Re1 Te2 (P-1), atomically thin sheet, 2 layers
functional: rVV10
CBM depth below vacuum: 4.0 eV

As1 Li1 S1 Se1 (010) surface (Cm), 10.6 Å film
functional: DFT-r2SCAN
CBM depth below vacuum: 4.1 eV

Ag2 Sn1 Te3 (110) surface (Cmc2_1), 6.7 Å film
functional: DFT-r2SCAN
CBM depth below vacuum: 4.4 eV

ordered Hf0.25Zr0.75Se2 (R-3m), atomically thin sheet, 2 layers
functional: HISS+SOC
CBM depth below vacuum: 5.1 eV

In1 Sb1 Te3 (Pnma), atomically thin sheet, 4 layers
functional: r²SCAN+D3(BJ)
CBM depth below vacuum: 4.4 eV

ordered Ga0.5In0.5As (110) surface (Pmc2_1), 7.2 Å film
functional: DFT-PBEsol
CBM depth below vacuum: 4.0 eV

Ag1 Cl1 (11-20) surface (R3m), 4.2 Å film
functional: DFT-HSE06
CBM depth below vacuum: 3.6 eV
expt.: Ag1 Cl1 (Fm-3m): electron affinity = 3 eV

ScInSe2 (R-3m), (11-20) surface, 9.6 Å film
functional: DFT-PBEsol
CBM depth below vacuum: 3.7 eV

F2 O2 U1 (R-3m), atomically thin sheet, 4 layers
functional: DFT-r2SCAN
CBM depth below vacuum: 6.4 eV

Au1 Ga1 Se2 (101) surface (I-42m), 10.3 Å film
functional: DFT-HSE06
CBM depth below vacuum: 3.9 eV

Cl4 Sr1 Zn1 (001) surface (I4_1/a), 10.7 Å film
functional: SG4
CBM depth below vacuum: 3.0 eV

In1 Si1 Te3 (P-31m), atomically thin sheet, 3 layers
functional: HSE06+D3
CBM depth below vacuum: 4.4 eV

As2 Ga2 In1 Sb1 (100) surface (I-4m2), 8.4 Å film
functional: DFT-PBEsol
CBM depth below vacuum: 4.1 eV

Cu1 P1 Sr1 (11-20) surface (P-6m2), 6.1 Å film
functional: HISS+SOC
remark: doubtful: this k-mesh is coarse for a metal
CBM depth below vacuum: 2.8 eV

Si5C3 (P3m1), (11-20) surface, 6.3 Å film
functional: MS-PBEl
CBM depth below vacuum: 4.6 eV

monoclinic Na3ScF6 (001) surface, 12.2 Å film
functional: r²SCAN+D3(BJ)
CBM depth below vacuum: 0.6 eV

SrSn2Se3 (Pmc21), (110) surface, 11.3 Å film
functional: DFT-PBEsol
CBM depth below vacuum: 3.5 eV

As1 N1 Sr2 Zn1 (100) surface (P2_1/m), 6.5 Å film
functional: PBEsol+U
CBM depth below vacuum: 1.9 eV

As1 In5 N1 P3 (010) surface (Cm), 8.1 Å film
functional: r²SCAN+D3(BJ)
CBM depth below vacuum: 4.1 eV

BaGaSnSb3 (P21/m), (010) surface, 4.5 Å film
functional: DFT-PBEsol
CBM depth below vacuum: 3.3 eV

I6 Mg2 Sr1, atomically thin sheet
functional: DFT-PBEsol
CBM depth below vacuum: 2.9 eV

Sn4SSe7 (Cm), sheet, 2 layers
functional: HSE03
remark: doubtful
CBM depth below vacuum: 5.1 eV

Hf2 S6 Sn1 (P-31m), atomically thin sheet, 2 layers
functional: optB88-vdW
CBM depth below vacuum: 6.2 eV

K2Na2HgAs2 (R-3m), (11-20) surface, 13.3 Å film
functional: DFT-r2SCAN
CBM depth below vacuum: 2.5 eV

YTaO4 (I41md), (110) surface, 4.9 Å film
functional: DFT-r2SCAN
CBM depth below vacuum: 3.0 eV

ordered Sr0.5Ca0.5AgAs (11-20) surface (P-3m1), 11.1 Å film
functional: HISS
CBM depth below vacuum: 3.4 eV

GaAl2N3 (P31m), (10-10) surface, 9.4 Å film
functional: DFT-r2SCAN
CBM depth below vacuum: 3.0 eV

Ba1 Se3 Si1 (001) surface (C2/m), 16.0 Å film
functional: DFT-r2SCAN
CBM depth below vacuum: 2.5 eV

O2 Y1 (010) surface (C2/m), 9.3 Å film
functional: DFT-HSE06
CBM depth below vacuum: 1.1 eV

Al1 Ba1 Ir1 O6 (11-20) surface (P312), 7.6 Å film
functional: DFT-HSE06
CBM depth below vacuum: 5.8 eV

Hg1 Mg2 Se3 (010) surface (Cc), 6.4 Å film
functional: DFT-r2SCAN
CBM depth below vacuum: 3.9 eV

As1 I6 Li2 Tl1 (11-20) surface (R-3), 10.8 Å film
functional: MS0
CBM depth below vacuum: 4.2 eV